Computed values

Formula, Symmetry, Case, Theory, Remark, Result
tetragonal HgBeTe2 (mercury beryllium telluride), I-42d, "N-on-Te substitution (N(Te)), in the growth environment that most promotes this defect", r2SCAN+rVV10 with HSE06 band edges, -, formation energy at the VBM for charge state +1 4.10 eV; formation energy at the VBM for charge state 0 3.77 eV; formation energy at the VBM for charge state -1 3.80 eV
monoclinic AgInSSe, Cc, "Sr-on-Ag substitution (Sr(Ag)), in the growth environment that most promotes this defect", r2SCAN+rVV10 with HSE06 band edges, -, formation energy at the VBM for charge state +1 0.45 eV; formation energy at the VBM for charge state 0 1.65 eV
K3PaSn2S6, C2/m, "Sn on K's site, site 4g at 0 0.32 0, in the growth that favours it most", r2SCAN+rVV10 with HSE06 band edges, further charges may be stable, formation energy at the VBM for charge state +1 -0.52 eV; formation energy at the VBM for charge state 0 0.98 eV
triclinic K2Au2SnS4 (potassium gold tin sulfide), P-1, "F-on-S substitution (F(S)), Wyckoff position 2i (0.21, 0.5, 0.26), at the chemical potential limit that most favours the defect", r2SCAN+rVV10 with HSE06 band edges, -, formation energy at the VBM for charge state +1 0.23 eV; formation energy at the VBM for charge state 0 1.96 eV; formation energy at the VBM for charge state -1 3.23 eV
CaAgSbTe3, P21/m, "Sn on Sb's site, in the growth that favours it most", r2SCAN+rVV10 with HSE06 band edges, -, formation energy at the VBM for charge state 0 0.56 eV; formation energy at the VBM for charge state -1 0.56 eV
NaLuS2, R-3m, "Ni on Lu's site, in the growth that favours it most", r2SCAN with HSE06 band edges, -, formation energy at the VBM for charge state +1 0.55 eV; formation energy at the VBM for charge state 0 1.25 eV; formation energy at the VBM for charge state -1 2.20 eV; formation energy at the VBM for charge state -2 5.16 eV; formation energy at the VBM for charge state -3 8.55 eV
KLi2AsSe4, I-42m, "interstitial H, in the growth that favours it most", r2SCAN+rVV10 with HSE06 band edges, -, formation energy at the VBM for charge state +1 0.44 eV
orthorhombic BaMgO2 (barium magnesium oxide), Cmcm, "F-on-O substitution (F(O)), 4c site at fractional coordinates (0, 0.69, 0.25), growth optimized for forming this defect", r2SCAN with HSE06 band edges, -, formation energy at the VBM for charge state +1 -2.94 eV; formation energy at the VBM for charge state 0 1.72 eV; formation energy at the VBM for charge state -1 6.77 eV
monoclinic BaO8PdS2, C2/m, "H interstitial defect (H(i)), in the growth environment that most promotes this defect", r2SCAN with HSE06 band edges, -, formation energy at the VBM for charge state +1 -0.56 eV; formation energy at the VBM for charge state 0 1.46 eV; formation energy at the VBM for charge state -1 4.63 eV
monoclinic ordered Cd0.5Zn0.5Te, Cm, "F-on-Te substitution (F(Te)), 2a position (0.05, 0, 0.7), optimal growth conditions for forming this defect", r2SCAN+rVV10 with HSE06 band edges, -, formation energy at the VBM for charge state +1 0.65 eV; formation energy at the VBM for charge state 0 1.93 eV; formation energy at the VBM for charge state -1 2.59 eV
Ag25Bi3O18, P-3, "Ag vacancy, site 1a at 0 0 0, in equilibrium with the phases into which the crystal would decompose", r2SCAN with HSE06 band edges, further charges may be stable, formation energy at the VBM for charge state -1 1.24 eV
tetragonal magnesium germanium arsenide, I-42d, "Al-on-Ge substitution (Al(Ge)), in the growth environment that most promotes this defect", r2SCAN with HSE06 band edges, -, formation energy at the VBM for charge state +1 1.47 eV; formation energy at the VBM for charge state 0 1.01 eV; formation energy at the VBM for charge state -1 1.04 eV
SrMg2Sb2, P-3m1, "Sr on Mg's site, in the growth that favours it most", r2SCAN+rVV10 with HSE06 band edges, -, formation energy at the VBM for charge state 0 0.95 eV
cubic Mg6SnO8 (magnesium tin oxide), Fm-3m, "H interstitial defect (H(i)), in the growth environment that most promotes this defect", r2SCAN with HSE06 band edges, "further charges may be stable; The perfect crystal gains by a distortion that a defect or a carrier set off in another calculation, so it is probably unstable at 0 K, and these numbers are for the undistorted form", formation energy at the VBM for charge state +1 -2.16 eV; formation energy at the VBM for charge state -1 7.82 eV
CuPt2S4, P2/m, "interstitial H, in the growth that favours it most", r2SCAN with HSE06 band edges, -, formation energy at the VBM for charge state +1 0.51 eV; formation energy at the VBM for charge state 0 1.40 eV; formation energy at the VBM for charge state -1 2.46 eV
orthorhombic ordered Mg0.5Zn0.5Se, Pmc2_1, "Tm-on-Zn substitution (Tm(Zn)), in the growth environment that most promotes this defect", r2SCAN+rVV10 with HSE06 band edges, -, formation energy at the VBM for charge state +1 -0.76 eV; formation energy at the VBM for charge state 0 2.20 eV; formation energy at the VBM for charge state -1 5.30 eV
monoclinic GeS3Sn, P2_1/c, "Al-on-Ge substitution (Al(Ge)), in the growth environment that most promotes this defect", r2SCAN+rVV10 with HSE06 band edges, further charges may be stable, formation energy at the VBM for charge state 0 0.66 eV; formation energy at the VBM for charge state -1 0.86 eV
monoclinic AsP5, Cm, "S-on-P substitution (S(P)), 2a position (0.26, 0, 0.14), optimal growth conditions for forming this defect", r2SCAN+rVV10 with HSE06 band edges, -, formation energy at the VBM for charge state +1 0.98 eV; formation energy at the VBM for charge state 0 1.03 eV; formation energy at the VBM for charge state -1 1.56 eV
SrP2, P21/c, "Se on P's site, site 4e at 0.29 0.63 0.93, in the growth that favours it most", r2SCAN with HSE06 band edges, -, formation energy at the VBM for charge state +1 1.62 eV; formation energy at the VBM for charge state -1 3.16 eV
Sn3TeSe8, R-3m, "interstitial H, in the growth that favours it most", r2SCAN+rVV10 with HSE06 band edges, -, formation energy at the VBM for charge state +1 0.80 eV; formation energy at the VBM for charge state 0 1.10 eV
orthorhombic scandium niobate, Pnc2, "vacant O site (Va(O)), 4c site at fractional coordinates (0.19, 0.21, 0.29), growth optimized for forming this defect", r2SCAN with HSE06 band edges, further charges may be stable, formation energy at the VBM for charge state +2 -5.11 eV; formation energy at the VBM for charge state +1 -1.66 eV; formation energy at the VBM for charge state 0 2.42 eV
monoclinic tellurium dioxide, C2/c, "H interstitial defect (H(i)), in the growth environment that most promotes this defect", r2SCAN+rVV10 with HSE06 band edges, -, formation energy at the VBM for charge state +1 -1.05 eV; formation energy at the VBM for charge state 0 1.58 eV; formation energy at the VBM for charge state -1 4.55 eV
trigonal SrCa2Se3 (strontium calcium selenide), P-3m1, "F-on-Se substitution (F(Se)), 2d (1/3, 2/3, z) with z = 0.82, growth limit where the defect's ΔHf is lowest", r2SCAN+rVV10 with HSE06 band edges, -, formation energy at the VBM for charge state +1 -1.60 eV; formation energy at the VBM for charge state 0 1.32 eV
Bi2O2(TeO3), Aem2, "Sb on Te's site, in the growth that favours it most", r2SCAN+rVV10 with HSE06 band edges, -, formation energy at the VBM for charge state +1 0.69 eV; formation energy at the VBM for charge state -1 2.75 eV